Simulation summary

compound & symmetry & system & theory & remark & result \\
\hline
monoclinic C5 Ge1 Si2 & Cm, no. 8 & +1% uniaxial strain parallel to [100] & MACE-MPA-0 (machine-learned potential) & - & E(ε) − E(0) 1.400 meV/atom; uniaxial stress (+ tensile, − compressive) 4.563 GPa \\
rhombohedral La1 Y1 & R3m, no. 160 & (0001) biaxial strain, ε$_∥$ = -1.5%, ε$_⊥$ = 0 & PET-OMAD-S (machine-learned potential) & - & E(ε) − E(0) 3.208 meV/atom; average in-plane stress (tensile positive) -1.088 GPa \\
Mo1 S2 & - & freestanding sheet, biaxial in-plane strain ε = +1% & MACE-MPA-0 (machine-learned potential) & - & E(ε) − E(0) 3.548 meV/atom; average in-plane stress σ$_{2D}$ (+ tensile, − compressive) 1.860 N/m \\
orthorhombic Ge1 Si1 & Pmna, no. 53 & strained +3% in shear between [100] and [010] & Tersoff (force field) & - & E(ε) − E(0) 2.407 meV/atom; shearing stress (τ) 1.200 GPa \\
hexagonal Li1 Na1 S2 & P6$_3$/mmc, no. 194 & -0.8% uniaxial strain parallel to [1$\bar{1}$00] & PET-OMAD-S (machine-learned potential) & - & E(ε) − E(0) 0.165 meV/atom; uniaxial stress (+ tensile, − compressive) -0.349 GPa \\
rhombohedral In3 O6 Sc1 & R3, no. 146 & (0001) biaxial strain, ε$_∥$ = +1.6%, ε$_⊥$ = 0 & DFT-PBE & - & E(ε) − E(0) 7.698 meV/atom; average in-plane stress (tensile positive) 6.026 GPa \\
moschelite (HgI) & I4/mmm, no. 139 & +0.75% uniaxial strain parallel to [100] & r²SCAN+D3(BJ) & - & E(ε) − E(0) 0.010 meV/atom; uniaxial stress (+ tensile, − compressive) 0.014 GPa \\
hexagonal N1 Tc1 & P6$_3$/mmc, no. 194 & (0001) biaxial strain, ε$_∥$ = +2.4%, ε$_⊥$ = 0 & DFT-PBE & doubtful & E(ε) − E(0) 21.43 meV/atom \\
orthorhombic O9 Re1 W2 & Cmmm, no. 65 & +1.5% uniaxial strain parallel to [100] & DFT (LDA) & - & E(ε) − E(0) 2.088 meV/atom; uniaxial stress (+ tensile, − compressive) 3.397 GPa \\
FeGeO3 & C2/c & -1.5% biaxial strain in the (001) plane & PET-OMat-S (machine-learned potential) & doubtful: it relaxed to a cell whose proportions differ from the given one's by over 8% & E(ε) − E(0) 3.037 meV/atom; average in-plane stress (tensile positive) -2.701 GPa \\
hexagonal Co6 Ge6 Mg1 & P6/mmm, no. 191 & -3% equibiaxial strain in (0001) & DFT-PBEsol & doubtful & E(ε) − E(0) 28.33 meV/atom \\
orthorhombic Cd1 O10 Sn4 Zn1 & Amm2, no. 38 & (010) biaxial strain, ε$_∥$ = +2%, ε$_⊥$ = 0 & MACE-MPA-0 (machine-learned potential) & - & E(ε) − E(0) 9.975 meV/atom; average in-plane stress (tensile positive) 5.439 GPa \\
vacancy-ordered double perovskite Cs2SnCl6 & Fm-3m & -3% biaxial strain in the (001) plane, other dimensions held & CHGNet 0.3.0 (machine-learned potential) & - & E(ε) − E(0) 3.608 meV/atom; average in-plane stress (tensile positive) -0.622 GPa \\
tetragonal Al1 As7 In6 & I$\bar{4}$m2, no. 119 & -1.5% uniaxial strain parallel to [110] & DFT-PBEsol & - & E(ε) − E(0) 0.932 meV/atom; uniaxial stress (+ tensile, − compressive) -0.724 GPa \\
HfSe2 & - & sheet, +0.5% biaxial strain in its plane & DFT-PBE & - & E(ε) − E(0) 0.669 meV/atom; average in-plane stress σ$_{2D}$ (+ tensile, − compressive) 0.551 N/m \\
rhombohedral S1 Se1 Zn2 & R3m, no. 160 & under uniaxial strain of +1.6% in the [0001] direction, other dimensions fixed & SevenNet-0 (machine-learned potential) & - & E(ε) − E(0) 1.951 meV/atom; uniaxial stress (+ tensile, − compressive) 1.762 GPa \\
fluorite-type CoSi2 & Fm-3m & -1.5% biaxial strain in the (111) plane & SevenNet-l3i5 (machine-learned potential) & - & E(ε) − E(0) 4.112 meV/atom; average in-plane stress (tensile positive) -3.335 GPa \\
chalcopyrite CdGeP$_2$ & - & -0.75% uniaxial strain parallel to [100] & PET-MAD-S 1.6+D3(BJ) (machine-learned potential) & - & E(ε) − E(0) 0.270 meV/atom; uniaxial stress (+ tensile, − compressive) -0.491 GPa \\
HfZrS2Se2 & - & sheet, -1% biaxial strain in its plane & DFT-PBEsol & - & E(ε) − E(0) 2.477 meV/atom; average in-plane stress σ$_{2D}$ (+ tensile, − compressive) -0.932 N/m \\
trigonal Al1 Co1 Cu2 & P$\bar{3}$m1, no. 164 & under uniaxial strain of +1.5% in the [0001] direction, other dimensions fixed & PET-OMat-S (machine-learned potential) & - & E(ε) − E(0) 2.226 meV/atom; uniaxial stress (+ tensile, − compressive) 3.686 GPa \\
orthorhombic Ag1 Cu1 Mg1 & Imma, no. 74 & -1% uniaxial strain parallel to [010] & EAM (force field) & - & E(ε) − E(0) 0.426 meV/atom; uniaxial stress (+ tensile, − compressive) -0.792 GPa \\
orthorhombic Hf1 P4 W2 Zr1 & Pmm2, no. 25 & -0.75% equibiaxial strain in (010) & CHGNet 0.3.0 (machine-learned potential) & - & E(ε) − E(0) 0.946 meV/atom; average in-plane stress (tensile positive) -1.230 GPa \\
tetragonal Al1 As3 Ga2 & I$\bar{4}$m2, no. 119 & (001) biaxial strain, ε$_∥$ = +3%, ε$_⊥$ = 0 & DFT-PBE & - & E(ε) − E(0) 17.44 meV/atom; average in-plane stress (tensile positive) 3.787 GPa \\
orthorhombic Nb1 Si8 Ta1 Ti2 V4 & Amm2, no. 38 & -2.4% uniaxial strain parallel to [100] & SevenNet-l3i5 (machine-learned potential) & doubtful: it relaxed to a cell whose proportions differ from the given one's by over 8% & E(ε) − E(0) 6.271 meV/atom; uniaxial stress (+ tensile, − compressive) -5.708 GPa \\